DFT results

V2Se3 [P-1], (110) surface, 8.0 Å film
functional: r2SCAN
remark: not the ground state; doubtful
mean distance to the nearest neighbour: 2.437 Å
distance between the film's outermost nuclei: 8.625 Å
shortest distance between two atoms: 2.296 Å

KCNSe [P21/c], (010) surface, 11.2 Å film
functional: HSE06
mean distance to the nearest neighbour: 1.741 Å
distance between the film's outermost nuclei: 10.95 Å
shortest distance between two atoms: 1.165 Å

TlGaO2 [Ima2], (010) surface, 12.0 Å film
functional: HSE06
mean distance to the nearest neighbour: 2.013 Å
distance between the film's outermost nuclei: 10.67 Å
shortest distance between two atoms: 1.738 Å

W2S3Te [C2/m], two-dimensional (2D) nanosheet, 2-layer slab
functional: r2SCAN+D3(BJ)
mean distance to the nearest neighbour: 2.453 Å
height between the outermost atoms: 10.00 Å
mean spacing of the layers: 6.267 Å

CuPdCa3 [P2_1/m], (010)-oriented surface, 8.3 Å thin film
functional: r2SCAN
mean distance to the nearest neighbour: 2.796 Å
distance between the film's outermost nuclei: 7.097 Å
shortest distance between two atoms: 2.314 Å

HfCoAs [Pnma], (001) surface, 10.7 Å film
functional: r2SCAN
mean distance to the nearest neighbour: 2.480 Å
distance between the film's outermost nuclei: 9.586 Å
shortest distance between two atoms: 2.322 Å

SnYCsCl6 [P312], (11-20)-oriented surface, 14.3 Å thin film
functional: PBEsol
mean distance to the nearest neighbour: 2.669 Å
distance between the film's outermost nuclei: 13.71 Å
shortest distance between two atoms: 2.472 Å

SnCaS2 [P4/nmm], (101)-oriented surface, 7.6 Å thin film
functional: HSE06
mean distance to the nearest neighbour: 2.595 Å
distance between the film's outermost nuclei: 7.507 Å
shortest distance between two atoms: 2.562 Å

Cu2CoZr [I4/mmm], (100)-oriented surface, 7.2 Å thin film
functional: PBEsol
mean distance to the nearest neighbour: 2.452 Å
distance between the film's outermost nuclei: 5.427 Å
shortest distance between two atoms: 2.416 Å

Mo2W2Ta [R-3m], (0001)-oriented surface, 9.1 Å thin film
functional: r2SCAN
mean distance to the nearest neighbour: 2.597 Å
distance between the film's outermost nuclei: 7.726 Å
shortest distance between two atoms: 2.506 Å

BaAg, (010) film, about 10 Å thick, with Cu for the outermost Ag
functional: PBEsol
mean distance to the nearest neighbour: 2.929 Å
height between the outermost atoms: 7.319 Å
distance from a replaced site to the nearest atom of the rest of the film: 2.579 Å

SnY2C [P6_3/mmc], (11-20)-oriented surface, 7.2 Å thin film
functional: r2SCAN
mean distance to the nearest neighbour: 2.476 Å
distance between the film's outermost nuclei: 5.300 Å
shortest distance between two atoms: 2.297 Å

In2CoNiSb2, (11-20) film, about 9 Å thick ({110} on the underlying cubic axes), with Au for the outermost Co
functional: PBEsol
mean distance to the nearest neighbour: 2.610 Å
height between the outermost atoms: 7.154 Å
distance from a replaced site to the nearest atom of the rest of the film: 2.779 Å

Bi2Fe [I4/mcm], (101)-oriented surface, 6.5 Å thin film
functional: PBEsol
mean distance to the nearest neighbour: 2.643 Å
distance between the film's outermost nuclei: 4.784 Å
shortest distance between two atoms: 2.444 Å

La3GeN [P4/mbm], (100)-oriented surface, 10.5 Å thin film
functional: r2SCAN
mean distance to the nearest neighbour: 2.588 Å
distance between the film's outermost nuclei: 9.613 Å
shortest distance between two atoms: 2.196 Å

Al4Y5La [P4/mmm], (101)-oriented surface, 10.5 Å thin film
functional: r2SCAN
mean distance to the nearest neighbour: 3.124 Å
distance between the film's outermost nuclei: 9.368 Å
shortest distance between two atoms: 3.006 Å